DFT results

Compound	System	Theory	Remark	Result
the Σ77 (645)[11-2] symmetric tilt grain boundary in fcc Rh	-	LAK + Landauer transport	the same calculation in r2SCAN missed its lab check	ASR (area-specific resistance) 0.315 fΩ m²; average reflection probability R 41.5 %; Landauer conductance per unit area 1.318 ×10¹⁵ S/m²
asymmetric tilt boundary between (-1 7 -6) and (-2 3 -1) planes of two fcc Ir grains rotated by 33.3° about [111]	-	PBEsol + SOC + Landauer transport	the same calculation in r2SCAN missed its lab check; may not be converged	ASR (area-specific resistance) 0.731 fΩ m²; mean electron reflection probability for incidence from the (-1 7 -6) grain 58.3 %; mean electron reflection probability for incidence from the (-2 3 -1) grain 58.5 %; Landauer conductance per unit area 0.7989 ×10¹⁵ S/m²
asymmetric 68° intergranular boundary (-2 1 1 3)/(-2 1 1 -8) in Ru (hcp)	-	r²SCAN + Landauer transport	this method missed its lab check	ASR (area-specific resistance) 0.680 fΩ m²; mean electron reflection probability for incidence from the (-2 1 1 3) grain 54.5 %; mean electron reflection probability for incidence from the (-2 1 1 -8) grain 54.0 %; Landauer conductance per unit area 0.7971 ×10¹⁵ S/m²
Si-terminated fluorite NiSi2(111) / about 10 Å of melt-quenched TiN / Si-terminated fluorite NiSi2(111) junction	mean of 3 small samples, listed from the bottom up, close-packed rows parallel, the two leads twinned	r²SCAN + Landauer transport	this method missed its lab check on sharp joins of pure metals; a learned potential made the glass	ASR (area-specific resistance) 7.60 fΩ m²
stack of fcc rhodium (111) topped by B20-phase CoSi (001)	listed from the bottom up, matched at 15:5 surface cells, strained by up to 1.6%, each crystal's close-packed rows turned from the last one's by 3°	r²SCAN + Landauer transport	this method missed its lab check on sharp joins of pure metals; an idealized interface; sensitive to the cell, as the crystal has few channels	ASR (area-specific resistance) 22.5 fΩ m²; mean electron reflection probability for incidence from the lower Rh 98.5 %; ⟨R⟩ from the top CoSi side 47.9 %; Landauer conductance per unit area 0.03256 ×10¹⁵ S/m²
(1 2 1) fault in CsCl-type RuAl whose displacement vector moved from the antiphase value 1/2[1 -1 1] to roughly [0.59 -0.59 0.59]	-	LAK + Landauer transport	the same calculation in r2SCAN missed its lab check on pure metals' clean boundaries; it slid to another displacement vector as it relaxed	ASR (area-specific resistance) 1.27 fΩ m²; average reflection probability R 63.4 %; Landauer conductance per unit area 0.4979 ×10¹⁵ S/m²
Σ57 (445)[1-10] symmetric tilt grain boundary in bcc Mo	-	LAK + Landauer transport	the same calculation in r2SCAN missed its lab check	ASR (area-specific resistance) 0.782 fΩ m²; average reflection probability R 47.6 %; Landauer conductance per unit area 0.6084 ×10¹⁵ S/m²
asymmetric tilt boundary between (-9 16 -7) and (-1 1 0) planes of two fcc Cu grains rotated by 25.9° about [111]	-	LAK + Landauer transport	the same calculation in r2SCAN missed its lab check; a form of nearly equal energy has another resistance	ASR (area-specific resistance) 0.178 fΩ m²; mean electron reflection probability for incidence from the (-9 16 -7) grain 15.3 %; mean electron reflection probability for incidence from the (-1 1 0) grain 18.7 %; Landauer conductance per unit area 0.9530 ×10¹⁵ S/m²
Σ3 (112)[1-10] symmetric tilt grain boundary in rock-salt TiN	-	PBEsol + Landauer transport	the same calculation in r2SCAN missed its lab check on pure metals' clean boundaries	ASR (area-specific resistance) 1.27 fΩ m²; average reflection probability R 61.9 %; Landauer conductance per unit area 0.4884 ×10¹⁵ S/m²
bcc W(110) / Pd3Si-terminated Fe2P-type Pd2Si(0001) junction	listed from the bottom up, matched at 21:4 surface cells, strained by up to 1.9%, each crystal's close-packed rows turned from the last one's by 14°	PBEsol + SOC + Landauer transport	the same calculation in r2SCAN missed its lab check on sharp joins of pure metals; an idealized interface; may not be converged	ASR (area-specific resistance) 3.32 fΩ m²; mean electron reflection probability for incidence from the lower W 74.0 %; ⟨R⟩ from the top Pd2Si side 58.2 %; Landauer conductance per unit area 0.1990 ×10¹⁵ S/m²
the Σ5 (430)/(100)[001] asymmetric tilt grain boundary in bcc Nb	-	LAK + Landauer transport	the same calculation in r2SCAN missed its lab check; may depend on the cell's size	ASR (area-specific resistance) 0.648 fΩ m²; mean electron reflection probability for incidence from the (430) grain 54.1 %; mean electron reflection probability for incidence from the (100) grain 55.6 %; Landauer conductance per unit area 0.8471 ×10¹⁵ S/m²
bcc Mo(110) / 14.2 O atoms per nm² / bcc W(110) junction	listed from the bottom up, strained by up to 0.3%, close-packed rows parallel	r²SCAN + Landauer transport	this method missed its lab check on sharp joins of pure metals; an idealized interface	ASR (area-specific resistance) 4.68 fΩ m²; mean electron reflection probability for incidence from the lower Mo 84.9 %; average reflection probability R for electrons incident from the upper W side 78.4 %; Landauer conductance per unit area 0.1743 ×10¹⁵ S/m²